First-principles data

compound  symmetry  system  method  remark  result
ZrFePd4  F-43m  -  PET-OMat-S (machine-learned potential)  -  incompressibility 147 GPa
HfPt5Al  P4/mmm  neutral Hf-on-Al antisite, 28-atom cell  HSE06  -  electronic density of states near the Fermi level (within about 0.4 eV) 0.190 states/eV per atom
VWRh4 intermetallic  #10  -  PBEsol+DMFT  -  largest long-lived d-shell local moment in the paramagnetic state 0.235 μB; largest instantaneous d-shell moment m_inst 1.845 μB; quasi-particle mass in units of the bare band mass 1.176
Rh2Zn intermetallic  #139  -  vdW-DF3-opt2  doubtful: it includes the strain energy of another functional's geometry  formation energy per atom -0.18 eV per atom
rock salt ScSe  #225  substitutional lutetium impurity at the scandium site, 1 in every 16 substituted  LDA  -  electronic density of states near the Fermi level (within about 0.4 eV) 0.656 states/eV per atom
uranium copper arsenide UCuAs2  #129  substitutional lithium impurity at the copper site, 1 in every 8 substituted  PBEsol  -  electronic density of states near the Fermi level (within about 0.4 eV) 1.526 states/eV per atom; spin polarization near the Fermi level 76.21 %; cell spin magnetic moment 17.59 μB; highest spin moment of any atom 1.919 μB
Ga4N3P(11-20) slab  #160  film thickness 6.7 Å  HSE06  -  calculated energy band gap 1.80 eV
Ta3Au2  I4/mmm  neutral Au vacancy, 25-atom cell  r2SCAN  -  electronic density of states near the Fermi level (within about 0.4 eV) 0.580 states/eV per atom